Computed values

r2SCAN gives Al2CuCo in Fm-3m, No. 225 a density of 6.04 g/cm³, an energy above competing phases of 65 meV/atom, a cohesive energy of 4.29 eV/atom and a states at Fermi level of 0.38 per eV per atom.
HSE06 predicts that K2Si2O5 in Cmme has a calculated least direct gap of 5.96 eV.
r²SCAN+rVV10 predicts that In3Mg2(010) surface in Cmmm, No. 65 has a surface energy of 0.72 J/m².
r2SCAN predicts that ordered K1.5Na0.5FeO4 in C2/c, No. 15 has a formation energy of -1.55 eV per atom.
r2SCAN gives Os2ThP2 in C2/c, No. 15 a shear modulus of 56 GPa and a Young's modulus of 153 GPa.
r2SCAN predicts that GaSi3C3N in C2221, No. 20 has a density of 4.03 g/cm³ and a cohesive energy of 5.94 eV/atom.
r²SCAN+rVV10 predicts that Nb18Sb11HTe31 in Cm, No. 8 (non-spin-polarized) has a calculated band gap of 0.09 eV.
r2SCAN predicts that Al2Ga2Ni3(110) surface in I4/mmm, No. 139 (non-spin-polarized) has a work function of 4.65 eV.
r2SCAN predicts that NiYP2(114) surface in I-4m2, No. 119 (non-spin-polarized) has a work function of 3.80 eV.
HSE06 gives NiPb15S32 in C2, No. 5 a largest atomic moment of 1.50 μB and a magnetisation of 0.02 T.
r2SCAN gives Ta3Sc2Ge4(101) surface in Pnma, No. 62 a surface energy of 1.70 J/m².
HSE06 predicts that TaAu3S4 in P-43m, No. 215 has a calculated band gap of 1.32 eV.
r2SCAN gives B6PoO12 in R-3, No. 148 a formation energy of -2.07 eV per atom.
r2SCAN predicts that MgCoS2 in I-42d has a density of 2.99 g/cm³, an energy above competing phases of 60 meV/atom and a cohesive energy of 4.12 eV/atom.
r2SCAN gives the (10-1) surface of MnAl2O5 in Cc a surface energy of 1.66 J/m².
r²SCAN+rVV10 gives W3TeS5 in Cmc21, No. 36 a volume of 19.6 Å³ per atom.